DFT results

HISS run on a Si dangling bond (backed by two Si and one Ge) near the interface of SiO2 on Si0.75Ge0.25(110) strained to Si, 0.8 Å into the Si0.75Ge0.25 from interface 2, total charge +1, reaction: Si-H + H on an anion → bare Si + H2 (remark: one path at one site in one model; the H2 is bound to the site; the reactants have a lower arrangement; the same calculation in HSE06 missed its lab check) finished: forward barrier = 0.65 eV, reaction energy (final less initial state) = 0.38 eV
DFT (r2SCAN) run on Si_2O≡Si dangling bond near the Si(001)/HfO₂ interface, 0.4 Å into the Si from interface 1, the upper (001) face of Si against HfO2, total charge 0, reaction: Si-F + H2O → Si-OH + HF (remark: one path at one site in one model; an end point may not be fully relaxed; more than one step, with one saddle converged; not checked against measurements) finished: forward barrier = 0.73 eV, reverse barrier = 0.05 eV